Calculated properties

formation of SiF(OH)(PH2)(SiH3) and H2 from HF and SiH(OH)(PH2)(SiH3) in aqueous solution, pure water as a continuum only, non-dissociated solutes at 1 mol/L / r2SCAN-D4/SMD//B3LYP-D4 (remark: checked against only a few measurements; the continuum hydrates HF too weakly) / Gibbs free energy change for the reaction at 25 °C: -120.5 kJ mol⁻¹
bare Ag(111), etch step HBr(g) → Br (on 3 Ag) + H (on 3 Ag) (HBr breaking its H-Br bond), 1.15 nm² cell / RPBE//r2SCAN+rVV10 (remark: not checked against measurements) / adsorption energy before reaction (negative if bound): 0.13 eV / energy of reaction, separated reactants to product: -0.32 eV
bare C54 TiSi2(001) surface, reaction HfCl4 → HfCl4* (between the inhibitors) at a full inhibitor layer of bis(dimethylamino)dimethylsilane (bound by SiMe2(NMe2)2 → SiC4H12N* + C2H6N*; 1.3 per nm²), A = 1.57 nm², P = 10 Pa / transition-state theory on r2SCAN+rVV10 (remark: not checked against measurements; from a constrained structure, not a true saddle; the slab has a lower form; the top may be a constrained point on the way into the layer; with estimated vibrations) / log10(net TOF / s⁻¹) at 150 °C, without competing reactions: 2.8 / log10(net TOF / s⁻¹) at 250 °C, without competing reactions: 2.2 / log10(net TOF / s⁻¹) at 350 °C, without competing reactions: 1.8
Ru(0001) (clean surface), reaction Hf(NEtMe)4 → C12H31HfN4* + H* (by C-H scission; Hf(NEtMe)4 = tetrakis(ethylmethylamido)hafnium) at a full inhibitor layer of butylphosphonic acid (bound by BuPO3H2 → PC4H10O3* + ½ H2; 5.7 per nm²), less one molecule per cell,, surface cell area 1.57 nm² / optB88-vdW//r2SCAN+rVV10 (remark: not checked against measurements; from a constrained structure, not a true saddle; the reference layer relaxed to a lower form) / transition-state level, with the zero of energy at the separated reactants: 2.84 eV / activation barrier from the adsorbed state: 3.79 eV / transition-state destabilization by the inhibitor (positive if raised), inhibited minus uninhibited surface at their respective best sites: 5.47 eV
famatinite (Cu3S4Sb), structure optimized with r2SCAN / LAK (remark: its Fermi surface is small, so slight doping could change this greatly; it has a gap, or nearly one, in some functional, so may be no metal) / average carrier speed at the Fermi level: 2.11 ×10⁵ m/s
aq. reaction forming Nb(O)(OH)2(NH2) plus Nb(O)(OH)2(OOH) from H2O2 plus Nb(O)(OH)2(NHNb(O)(OH)2), pure water as a continuum only, non-dissociated solutes at 1 mol/L / DLPNO-CCSD(T)/CBS//B3LYP-D4 plus ωB97M-V/SMD solvation (remark: checked against only a few measurements) / Gibbs free energy change for the reaction at 25 °C: -61.1 kJ mol⁻¹
monoclinic (P21/c) Hf0.5Zr0.5O2 with Mg on 3.12% of the cation sites and compensating vacancies on 1.56% of the O sites, clamped to the polar phase's (001) plane at -2% biaxial strain, in its own lowest orientation, one quasi-random Zr16Hf15MgO63 cell / r2SCAN+rVV10 / ECN of O: 3.4 / average length of bonds to O: 2.112 angstrom
gas-phase dissociative electron attachment e⁻ + SnH2(vinyl) → SnH(vinyl) + H⁻ / CCSD(T)//ωB97X-D3(BJ) (remark: not checked against measurements) / thermochemical threshold at 0 K: 1.18 eV
InGaZnO4 (R3m) containing 3.1×10²¹ cm⁻³ of Sb_Zn defects (25% of Zn sites), crystal with separate Ga and Zn layers, neutral dopants in a periodic supercell, undoped r2SCAN lattice parameters, C_s site symmetry, without SOC / TASK on r2SCAN geometries (remark: not checked against measurements; its carriers are neither clearly free nor bound; the valence band edge is ill-defined) / calculated average position of the impurity-derived gap band with respect to the valence band top: 1.31 eV / calculated lower edge of the in-gap impurity band relative to the VBM: 0.62 eV / calculated highest energy of the in-gap dopant band relative to the VB edge: 1.58 eV / occupied fraction of the impurity-derived gap states: 100 % / projection of the in-gap impurity band onto the Sb atom: 31 % / proportion of the impurity-induced gap states on the antimony atom's nearest neighbours: 52 %
the gas-phase ion-pair formation e⁻ + ZrCp(NH2)2 → ZrCp(NH2)⁺ + NH2⁻ + e⁻ / ωB97M-V//ωB97X-D3(BJ) (remark: not checked against measurements) / thermochemical threshold at 0 K: 9.34 eV
bond scission in a free FeBr2(CO)2 molecule to form FeBr2(CO) and CO / ωB97M-V//ωB97X-D3(BJ) (remark: not checked against measurements) / bond dissociation energy at 0 K: 0.51 eV
oxygen atom at a regular site near the amorphous HfO2/amorphous In3GaZn2O8 interface, 0.1 Å into the amorphous HfO2 from interface 2, total charge +1, reaction: O-H → H on another O, sought towards the channel's middle / HSE06 + transition-state theory with a kT/h prefactor (remark: one path at one site in one model; an end point may not be fully relaxed; may include a change elsewhere in the stack; not checked against measurements) / common logarithm of the forward rate coefficient in s⁻¹, with zero-point correction, at 125 °C: 9.4 / common logarithm of the forward rate coefficient in s⁻¹, with zero-point correction, at 400 °C: 11.1 / base-10 logarithm of the reverse rate constant (s⁻¹) including zero-point energy at 125 °C: 2.5 / base-10 logarithm of the reverse rate constant (s⁻¹) including zero-point energy at 400 °C: 7.0
surface reaction SiH4(ads) + F(ads) → SiH3(ads) + HF(ads) on Si-terminated IrSi(011) (lattice parameters b < a < c) / r2SCAN+rVV10//rev-vdW-DF2 (remark: not checked against measurements) / ΔE_r (each adsorbed species calculated separately): 0.04 eV
Mg and Si co-doped wurtzite AlN (25% and 25% of cation sites, respectively), zero stress, single Al24Mg12Si12N48 SQS, lowest-energy unconstrained switching path found, 48 f.u. reversed / r²SCAN (remark: not checked against measurements) / energy barrier for polarization reversal: 91.7 meV per formula unit
adsorbate-free Ta(110) surface, ordered monolayer of the thiol C4H10S (R-SH → RS* + ½ H2, R = butyl), coverage 3.72 molecules nm⁻², 2 per surface cell / rev-vdW-DF2 (remark: not checked against measurements) / monolayer formation energy per molecule from the uncoated substrate and the vapor (negative values favorable): -3.09 eV / grafting energy per unit area from the vapour onto the ungrafted surface (negative = favourable): -11.5 eV/nm² / work function of the unfunctionalized surface: 5.00 eV
SiO2 (amorphous, Si-CH3 coverage 4.1 nm⁻²), C atom (in a molecule with no bond to the surface; bonded to H, O and C) of intact adsorbed benzaldehyde, adsorbed at a surface density of 0.69 × 10¹⁴ per cm² / HSE06 ΔSCF on r2SCAN+rVV10 geometries (remark: not checked against measurements; one small patch, and a learned potential made the glass; at best metastable, as a reacted form is lower) / core-level C 1s binding-energy shift (relative to C bonded to H, O and C in gaseous benzaldehyde): -1.23 eV